First-principles data

When W-site Sc (next to 6 Se) in trigonal TaWSSe₃ (P3m1) (on 1 of 6 sublattice sites) is calculated with HSE06+D3(BJ), the ΔE_sub is -0.57 eV. We ran DFT-HSE06 on C-site B (site 2 of 2) in monoclinic Hf₄Ti₂Al₃C₃ (C2/c) (on 1 of 6 sublattice sites) and found that its ΔE_sub is 1.37 eV. We ran r2SCAN+D3(BJ)-ATM+SOC on S-site As (site 2 of 7) in monoclinic Hf₂Nb₂S₇Te (Cm) (on 1 of 14 sublattice sites) (remark: doubtful: it includes the strain energy of another functional's geometry) and found that its ΔE_sub is 1.76 eV. We ran PET-OMAD-S (machine-learned potential) on P-site Cl in tetragonal tantalum phosphide (TaP) (I4₁md) (on 1 of 18 sublattice sites) and found that its ΔE_sub is 1.96 eV. When S-site O (next to 2 Cu and 2 Ge) in orthorhombic copper germanium sulfide (Cu₂GeS₃) (Imm2) (on 1 of 15 sublattice sites) is calculated with DFT-r2SCAN, the ΔE_sub is -0.80 eV. We ran DFT-r2SCAN on Sc-site Mo (8-fold site) in hexagonal Sc₅Ge₃ (P6₃/mcm) (on 1 of 20 sublattice sites) and found that its ΔE_sub is 1.37 eV. When As-site Sb (next to 2 Ga and 2 In) in triclinic InGa₃PAs₃ (P1) (on 1 of 12 sublattice sites) is calculated with DFT-PBEsol, the ΔE_sub is 0.73 eV. We ran DFT-PBEsol on Sr substituting for Mg in MgBeSn2As4 (I-4) (1 in 4) and found that its ΔE_sub is 0.49 eV. We ran DFT-r2SCAN on Zn substituting for Cd in Sr2CdO3 (Imm2) (1 in 5) (remark: doubtful: it includes the strain energy of another functional's geometry) and found that its ΔE_sub is -0.22 eV. We ran r2SCAN-L on Te-site Rh in β-tellurium trioxide (on 1 of 8 sublattice sites) (remark: doubtful: it includes the strain energy of another functional's geometry) and found that its ΔE_sub is 2.40 eV. When O-site Ge in tetragonal cupric oxide (CuO) (P4₂/mmc) (on 1 of 16 sublattice sites) is calculated with r2SCAN+rVV10, the ΔE_sub is 3.11 eV. We ran r2SCAN+rVV10 on Cu-site Ag (site 1 of 2) in enargite-type copper selenophosphate (on 1 of 12 sublattice sites) and found that its ΔE_sub is 0.23 eV.